First-principles data

[RPBE on r2SCAN geometries] tetragonal TiTaN2 [I4_1/amd], interstitial Co (Co_i) diffusion, an ordered alloy (remark: not checked against measurements): migration energy along [010] = 0.70 eV, barrier to long-range 3D migration = 0.78 eV, highest saddle-point energy along the Co diffusion path relative to bulk Co = 6.04 eV
[B2GP-PLYP-D3(BJ)//ωB97X-D3(BJ)] gaseous OsH2⁻, quartet, anion of: osmium dihydride: E_elec(S = 1/2) − E_elec(S = 3/2) = 0.60 eV
[LDA] perovskite compound BaTiO3, (001) film clamped to the lattice of SrRuO3, space group P4mm, pseudocubic axes a ≤ b, single domain at 0 K and fixed strain (remark: the same calculation in r2SCAN+rVV10 missed its lab check; the cell is polar, so this may be a frozen ferroelectric's response): average static permittivity ⟨ε_s⟩ = 80.6, out-of-plane static dielectric constant = 26.1, static relative permittivity along the a axis = 108, static ε_r along b = 108, static permittivity ε_c = 26.1
[transition-state theory on rev-vdW-DF2//r2SCAN+rVV10] bare silicon (001) wafer surface, 2×1 reconstructed, reaction PH3(g) → PH2* + H* (dissociative adsorption; PH2 goes to the Si atom and H to the C atom) at the two atoms of one dimer (bare Si and bare C), 2.36 nm² cell (remark: r2SCAN+rVV10 missed its lab check on barriers): log10 of the reaction rate per free site in s⁻¹ from the gas at 1 Torr and 400 °C = 3.4, log10 of the reaction rate per free site in s⁻¹ from the gas at 1 Torr and 600 °C = 3.2, log10 of the reaction rate per free site in s⁻¹ from the gas at 1 Torr and 800 °C = 3.2, log10 of the reaction rate per free site in s⁻¹ from the gas at 1 Torr and 1000 °C = 3.2
[r2SCAN+rVV10] wurtzite AlN with Ca on 4.17% of the cation sites and Si on 4.17% of the cation sites, stress-free, one quasi-random Al44Ca2Si2N48 cell (remark: not checked against measurements): a-axis lattice constant = 3.122 angstrom, c-axis lattice constant = 5.000 angstrom
[scalar-relativistic r2SCAN] homonuclear pair of neutral platinum atoms in isolation, lowest electronic state found, head-on collision, by centre-of-mass energy (remark: not checked against measurements; lacks spin-orbit coupling, which matters here): minimum approach distance at an energy of 1 eV = 1.857 angstrom, minimum approach distance at an energy of 3 eV = 1.800 angstrom, minimum approach distance at an energy of 10 eV = 1.671 angstrom, minimum approach distance at an energy of 30 eV = 1.492 angstrom, minimum approach distance at an energy of 100 eV = 1.251 angstrom
[LAK on r2SCAN geometries] a-In–Ga–Zn–O with cation ratio In:Ga:Zn = 1:4:1, O atom (neighbours Ga at 1.81 Å (which has 3 O), Ga at 1.93 Å (5 O), Zn at 2.07 Å (5 O), Ga at 2.28 Å (5 O); 3.01 Å from the defect) at an O vacancy (charge +1; the missing O was bonded to 2 Ga and 1 Zn; nearest metals Ga at 1.8 Å, Ga at 1.9 Å, Zn at 2.2 Å, Zn at 3.6 Å and Zn at 3.7 Å) (remark: a learned potential made the glass; this form is never the stable one in HSE06): s-channel spin population in the atom's projector augmented-wave sphere = 0.003 electrons, p component of the local spin magnetization in the PAW sphere = 0.052 electrons
[PBE0-D3(BJ)] gaseous NbCl3: shortest center-to-ligand Nb-Cl distance = 2.264 angstrom, upper end of the range of central Nb to ligand Cl distances = 2.283 angstrom, IAO partial charge of the central Nb atom = 1.02 e, net atomic charge of the central niobium atom by Bader partitioning = 1.74 e
[r2SCAN] a-In–Ga–Zn–O with cation ratio In:Ga:Zn = 10:1:1, Ga atom (bonded to 5 O; 3.41 Å from the defect) at interstitial H (charge -1; as H on metal; nearest metals In at 2.0 Å, In at 2.0 Å, In at 2.5 Å, In at 3.0 Å and Zn at 3.1 Å) (remark: such values missed their lab check; a learned potential made the glass; usually not the lowest form at this charge): ⁷¹Ga QCC (C_Q) = 12.1 MHz, asymmetry parameter η of the electric field gradient tensor = 0.28
[ωB97M-V//ωB97X-D3(BJ)] electron-induced loss of a singly charged oxygen cation from gas-phase MoO2 leaving neutral MoO and 2 free electrons (remark: not checked against measurements): E_th (thermochemical, 0 K) = 20.04 eV
[r2SCAN] cubic Li2AgAl [F-43m] (remark: not checked against measurements): Al-p fraction of the projected DOS at the Fermi energy = 67 %
[HISS] H_i near the SiO2/Si(001) interface in model 2, 0.1 Å into the Si from interface 2, bonded to 2 Si at charge +1, bonded to 1 Si at charge -1, Fermi level at the VBM of Si, against H2 molecules (remark: one site in one model; not checked against measurements): formation energy of the defect with charge q = 0 = 0.86 eV
[PBEsol] perovskite CaTiO3 with 1 Sc for Ti and 1 F for O in 8 formula units, lowest arrangement found, stress-free, space group P1 (remark: not checked against measurements): lowest zone-centre optical mode frequency (40-atom cell, LO–TO splitting neglected) = 74 cm⁻¹, frequency of the hardest optical Γ mode in the 40-atom cell with no LO-TO correction = 797 cm⁻¹
[rev-vdW-DF2] reaction Ir(CH2CHCH2)(CO)3* → Ir(CO)3* + CH2CHCH2* on Si-terminated IrSi(011) (axes b < a < c) (remark: this method missed its lab check): activation energy from the adsorbed reactant = 0.30 eV, apparent activation energy relative to the gas-phase reactant = -2.63 eV
[TASK on r2SCAN geometries] zinc-doped P6₃mc GaN with 2.08% substitution on the gallium sublattice (9.2×10²⁰ dopant atoms/cm³), periodic array of neutral dopants, at the undoped r2SCAN lattice, no spin-orbit coupling (remark: not checked against measurements): E_v(doped) − E_v(undoped) for the lowest sublevel of the split edge = -0.366 eV, spectral weight in the lowest-energy level arising from valence band edge splitting = 11 %, energy shift upon doping of the second-lowest component of the split valence band maximum = 0.120 eV, share of the valence-band-edge spectral weight in the second-lowest split level = 87 %
[ωB97M-V//ωB97X-D3(BJ)] ligand redistribution GeH4(g) + Al(CH3)3(g) → GeH3CH3(g) + AlH(CH3)2(g) (remark: not checked against measurements): ΔH‡(298 K) relative to separated reactants on the singlet surface = 113.6 kJ/mol